Computed values

Task: estimate the SevenNet-l3i5 (machine-learned potential) result for GaAl3N4 (P-43m).
Answer: V/N 11 A^3/atom